Formula, Symmetry, Case, Theory, Remark, Result, expt.
YZrZnCd, I4/mmm, -, PBEsol, -, "longitudinal sound speed in the polycrystalline material 4.238 km/s; speed of sound (shear waves, polycrystal) 2.099 km/s; Debye temperature derived from elastic moduli 252.8 K", -
Nb2Mo3, R-3m, at 4 GPa, r2SCAN, without LO-TO splitting, highest Γ-point phonon frequency 253 cm^-1, -
monoclinic ZrHfPbBaO₆, Cm, -, r2SCAN, -, Hf–neighbour distance averaged over the 6 closest atoms 2.089 Å; Zr–neighbour distance averaged over the 6 closest atoms 2.109 Å, -
trigonal Ga₄B₂As₅Sb, P3m1, -, optB88-vdW, doubtful: it includes the strain energy of another functional's geometry, E_form -0.02 eV atom⁻¹, -
Ti3Mo2Si2C7, R3m, "-2.25% biaxial strain in the (0001) plane, other dimensions held", HSE06, -, calculated band gap E_g 0.00 eV, -
TaVB4, P6/mmm, -, PET-OMAD-S (machine-learned potential), -, E_form -0.75 eV atom⁻¹, -
tetragonal InNi₂IrC, P4/mmm, -, MACE-MPA-0 (machine-learned potential), -, V/N 12.5 Å3/atom, -
tetragonal Cs₄H₃F, I4/mmm, -, PBEsol, -, hole effective mass (harmonic mean over directions) 0.595 mₑ; polycrystalline shear modulus in the Voigt-Reuss-Hill approximation 8.29 GPa; E_VRH 20.39 GPa; elastic stiffness c11 30.16 GPa; elastic stiffness c12 3.71 GPa, -
cubic ZnBa₂Ge, Fm-3m, -, r2SCAN, -, lowest optical-branch frequency at the BZ center (negative for an imaginary mode) 65.41 cm^-1, -
orthorhombic Ag₂SiTe₃, Cmc2₁, -, r2SCAN, -, hole effective mass (harmonic mean over directions) 0.520 mₑ, -
tetragonal monostrontium ruthenate, I4/mcm, -1% biaxial strain in the (110) plane, r2SCAN, -, net spin moment 0.40 μB per atom, unstrained SrRuO3 (orthorhombic): saturation moment per atom = 0.28 μB (low temperature)
tetragonal In₂NBi, P4/nmm, -, MACE-MPA-0 (machine-learned potential), -, E_form 0.25 eV atom⁻¹, -
hexagonal Co₅Mo, P-62m, -, PBEsol, -, elastic stiffness c13 159.9 GPa; elastic stiffness c33 510.2 GPa; elastic stiffness c44 121.2 GPa; highest spin magnetic moment among all atomic sites 0.888 μB; VRH Poisson's ratio 0.290; longitudinal sound speed in the polycrystalline material 6.681 km/s, -
orthorhombic Zn₂BeS₃, Imm2, -, LDA, -, E_form -0.99 eV atom⁻¹, -
monoclinic BiLaO₄, C2/c, -, r2SCAN, -, V/N 14.9 Å3/atom, -
trigonal GeSb₄STe₆, P-3m1, -, r²SCAN+rVV10, -, ρ 6.166 g/cm^3; mean nearest-neighbour distance 2.964 Å; unit-cell parameter a 4.217 Å; c 23.74 Å; mean Sb-site bond distance (CN = 6) 3.015 Å, -
tetragonal MoY₂O₂, I4/mmm, -, HSE06, not the ground state, lowest optical-branch frequency at the BZ center (negative for an imaginary mode) 91.91 cm^-1, -
Ba2Au3Ga, Pmm2, -, PBEsol, -, V/N 27.0 Å3/atom, -
rhombohedral Cd₅SSe₃Te, R3m, -, SevenNet-l3i5 (machine-learned potential), without LO-TO splitting, highest Γ-point phonon frequency 259 cm^-1, -
Hf2AlSi2, Immm, -, LDA, -, E_form -0.72 eV atom⁻¹, -
orthorhombic Ru₄LuYGe₂Si₂, Amm2, -, SevenNet-l3i5 (machine-learned potential), -, bulk modulus 144 GPa, -
monoclinic SnGeSe₄, C2/m, -, optB88-vdW, -, E_form -0.19 eV atom⁻¹, -
tetragonal Sn₄Ni, I4/mmm, -, optB88-vdW, -, V/N 24.5 Å3/atom, -
RbScPH, P63mc, -, r²SCAN+D3(BJ), -, "orientationally averaged electronic relative permittivity ε_r,∞ 4.639; long-wavelength refractive index n_∞ averaged over polarisation directions 2.154; birefringence Δn (n_e − n_o) -0.381", -